Calculated properties

r²SCAN+rVV10 run on (3 1 2̄) Sn₄Se₃S₂ surface [C2/m, No. 12], terminated by S over Sn₄Se₃ finished: outer atoms move out from slab middle (S) = 0.06 Å
DFT (r2SCAN) run on (0 1 0) CoZr₃ surface [Cmcm, No. 63], terminated by Zr over 2 Zr finished: outer atoms move out from slab middle (Zr) = -0.26 Å
r²SCAN+U run on (0 0 1) MoCrSr₂O₆ surface [C2/m, No. 12], terminated by half a plane of Cr over O finished: outer atoms move out from slab middle (Cr) = -0.39 Å
DFT (r2SCAN) run on (1 0 0) SnNiEr surface [Pnma, No. 62], terminated by Er over NiSn finished: outer atoms move out from slab middle (Er) = -0.28 Å